Computed values

MnGeO2 (space group Cmc21), -1% biaxial strain in the (010) plane; LDA+U; total magnetic moment per atom 0.00 μB per atom
intermetallic MgMnCoPt (space group F4̄3m), at the lattice parameters of MgMnRhPt; LDA (VWN); total magnetic moment per atom 1.12 μB per atom
barium indium silicide BaIn₆Si₂ (space group P4/mmm); PET-OMAD-S (machine-learned potential); minimum optical phonon frequency ω_min at the Γ point (imaginary modes negative) 24.51 1/cm
zirconium aluminum telluride Zr₃AlTe (space group Cmcm); LDA; average volume per atom 23.1 A^3/atom
intermetallic RuAl₂ (space group Cmcm); vdW-DF2; average volume per atom 14.7 A^3/atom
S (space group P21/c); MS0; calculated bandgap 2.88 eV; vs measured: S (Fddd): band gap = 2.6 eV (300 K)
cobalt aluminum silicide Co₃Al₂Si (space group P3̄m1); PBEsol+SOC; total magnetic moment per atom 0.20 μB per atom
Bi2TeI (space group R-3m), -2.4% biaxial strain in the (0001) plane; rev-vdW-DF2; average volume per atom 37.2 A^3/atom
intermetallic MnRhCoAl (space group P4̄3m); PBEsol; total magnetic moment per atom 1.07 μB per atom
Sr₂Ca₂AsBiO (space group I4mm); HSE06; calculated Eg^dir 1.605 eV; median energy of optical transitions 4.466 eV
magnesium carbide MgC₂ (space group P4₂/mnm), -0.75% equibiaxial strain in (110); evGW@r2SCAN; calculated Eg^dir 5.527 eV
Si3CoPt4 (space group C2/m); PBEsol+DMFT; maximum PM-phase persistent d-shell moment 0.286 μB; largest instantaneous d-electron local moment 1.379 μB; quasiparticle mass enhancement 1/Z 1.281